Simulation summary

| compound | space group | system | method | remark | electronic density of states near the Fermi level (within about 0.2 eV) [states/eV per atom] |
|---|---|---|---|---|---|
| Rh4MoZr5 | P4/mmm, tetragonal | - | GGA-PBEsol | - | 0.797 |
| (0001)-oriented Au2PdMg4 surface | R-3m, rhombohedral | film thickness 7.3 Å | DFT-LDA | doubtful | 0.413 |
| Ru3GeSi2 | P4/mmm, tetragonal | - | GGA-PBEsol | - | 0.151 |
| (110)-oriented WCs2Br6 surface | Fm-3m, cubic | film thickness 11.2 Å | r²SCAN | - | 1.497 |